ZrHfAs$_2$S$_2$ (C2, No. 5), neutral Zr-on-Hf antisite (Zr$_{\mathrm{Hf}}$), 30-atom simulation cell, with respect to the elemental phases by r2SCAN+D3(BJ)-ATM (remark: doubtful: it includes the strain energy of another functional's geometry) → formation energy -0.24 eV
La4Ir3Cu (Pmm2), neutral Cu-on-Ir antisite (site 2 of 3), 32-atom cell, from the pure elements by r²SCAN → formation energy 0.85 eV